First-principles data

| Compound | Space group | Case | Theory | Remark | Result |
|---|---|---|---|---|---|
| additional Br atom in a-Ti37Al27C36 | - | in one cell, at the highest saddle of the easiest endless path, with nearby atoms Al 2.35, Ti 2.44, Al 2.60, Ti 2.64, Al 2.69 Å away | r²SCAN | a learned potential made the glass; no mode is imaginary here, as the unstable one also moves the host | ν_min of the three Br modes (host fixed) 114 1/cm; Br local vibrational mode (LVM) frequency (middle of three, fixed host) 140 1/cm; highest of the three local vibrational mode (LVM) frequencies of Br in the frozen host 229 1/cm |
| grain boundary diffusion of Ir along the Σ5 (310)[001] symmetric tilt grain boundary in fcc Rh | - | - | RPBE | the same calculation in r2SCAN missed its lab check | Ir interstitial(cy) migration barrier along [001] 0.35 eV |
| adsorbed BH3 on Mo(321) with preadsorbed (CH3)3CN at 3.0 per nm² | - | 1.67 nm² cell | optB88-vdW//rev-vdW-DF2 | the same calculation in rev-vdW-DF2 missed its lab check on clean surfaces; the layer rearranges into a lower form than its reference; the search may have missed a lower arrangement of the layer | adsorption energy, with more negative values meaning stronger binding -2.88 eV |
| SrO | Fm-3m | cleavage on the (211) plane, cut between atomic planes 1.05 Å apart, with Sr and O outermost on both sides | PBEsol on rescaled r²SCAN geometries | not checked against measurements; may depend on the slab's thickness | relaxed work of separation W_sep in the 1×1 surface cell (both surfaces combined) 2.87 J/m^2 |
| m-ZrO2 | - | Al-N pair (Al_Zr–N_O), charge +3, spin 1/2, on the O site with 3 Zr at a mean 2.09 Å, about C1 symmetry, nucleus: Zr with 7 O at 2.03 to 2.40 Å, 3.38 Å from the atom with the most spin | r²SCAN on HSE06 geometries | - | quadrupolar coupling constant of ⁹¹Zr -40.0 MHz; integrated spin magnetization in the atom's Voronoi volume 0.005 electrons |
| bare Al(111) | - | C atom (bonded to O and 2 C) of intact adsorbed hexafluoroacetylacetone (enol), coverage 0.91 per nm² | r²SCAN on r²SCAN+rVV10 geometries | - | C Bader charge (ground state) 0.59 e; final-state Bader charge of C, including the core-hole charge -0.52 e; number of electrons gained by the adsorbate on core-hole formation from Bader analysis, which overestimates the charge transfer 0.68 |
| vacancy-compensated Ga-doped Pca2₁ ZrO2, Ga on 6.25% of cation sites and vacancies on 1.56% of O sites | - | (001) film at -1% biaxial strain, one quasi-random Zr30Ga2O63 cell, lowest unconstrained path found for polarization reversal in 32 formula units | HSE06 on r²SCAN+rVV10 geometries | - | computed Eg (at the transition state) 5.07 eV |
| HfO2 on InGaZn4O7 (both amorphous) | - | O vacancy with added F (charge +1; 1.8 Å into the amorphous HfO2 from the interface; nearest its centre are F at 0.0 Å, Hf at 2.2 Å and Hf at 2.2 Å) in a stack | PBEsol on HSE06 geometries | atoms' shifts narrowly missed their lab check; one small model of the interface | initial-state Hf 4f core-level shift (CLS) in binding energy due to the defect for a single atom at 2.2 Å from its centre (lower in value of 2 inequivalent sites there) 0.26 eV; defect-induced chemical shift of the hafnium 4f binding energy (initial state, one atom, higher-valued of 2 environments at 2.2 Å from the defect centre) 0.43 eV; initial-state Hf 4f XPS shift produced by the defect at a single atomic site 2.4 Å from its center 0.29 eV; initial-state O 1s core-level shift (CLS) in binding energy due to the defect for a single atom at 2.4 Å from its centre (lower in value of 2 inequivalent sites there) 0.16 eV; defect-induced chemical shift of the oxygen 1s binding energy (initial state, one atom, higher-valued of 2 environments at 2.4 Å from the defect centre) 0.23 eV; initial-state O 1s core-level shift (CLS) in binding energy due to the defect for a single atom at 2.6 Å from its centre (lower in value of 2 inequivalent sites there) 0.14 eV |
| amorphous In-Ga-Zn oxide (In:Ga:Zn = 2:1:3) | - | Zn atom (with a share of the trapped electrons; neighbours O at 2.00, 2.06 and 2.16 Å; nearest metal Ga at 2.45 Å; 2.4 Å from the defect) at an O vacancy holding one H (charge -1; as H on metal; the missing O was bonded to 2 In and 2 Zn; nearest metals In at 2.2 Å, In at 2.3 Å, Zn at 2.4 Å, Ga at 2.9 Å and Zn at 3.0 Å) | HSE06 ΔSCF on r²SCAN geometries | not checked against measurements; a learned potential made the glass; it may ionize in a larger cell; metals trap two of the electrons, and in HSE06 such forms are almost never as stable as charge +1; without the cell's charged background, about 0.2 eV higher per unit of positive charge | Zn 2p BE shift vs. mean Zn BE of the defect-free film -0.06 eV |
| homogeneous gas-phase step Cu(Me-amd) + CH3 ⟶ Cu(CH3NC(CH2)NCH3) + CH4, with Me-amd = N,N'-dimethylacetamidinate | - | Me-amd: N,N'-dimethylacetamidinate | transition-state theory with Eckart tunneling on ωB97M-V//ωB97X-D3(BJ) | not checked against measurements | log10 rate constant (cm3 molecule-1 s-1, 100 °C, high-P limit) -18.5; log10 rate constant (cm3 molecule-1 s-1, 200 °C, high-P limit) -17.5; log10 rate constant (cm3 molecule-1 s-1, 300 °C, high-P limit) -16.8; log10 rate constant (cm3 molecule-1 s-1, 400 °C, high-P limit) -16.2 |
| 4H-SiC | - | complex formed by a S-for-C substitution and a vanadium-for-Si substitution, 4H polytype, charge 0, spin 3/2, on the quasi-cubic site of C and the quasi-cubic site of Si, about Cs symmetry, nucleus: C with 3 Si at 1.81 to 1.83 Å and 1 V at 2.02 Å, 2.02 Å from the atom with the most spin | DD-PBE0 on HSE06 geometries | - | ¹³C Fermi contact term a -7.39 MHz; ¹³C anisotropic hyperfine parameter b (A∥ = a + 2b) -0.98 MHz; integrated spin magnetization in the atom's Voronoi volume 0.026 electrons |
| bimolecular gas-phase addition step SiH2Cl2 + RuOF4 → Ru(SiH2ClO)ClF4 | - | - | ωB97M-V//ωB97X-D3(BJ) | not checked against measurements; spin-contaminated; part of the path wasn't followed, so the barrier may be higher | activation enthalpy at 298 K relative to the separated reactants on the singlet surface 149.2 kJ/mol |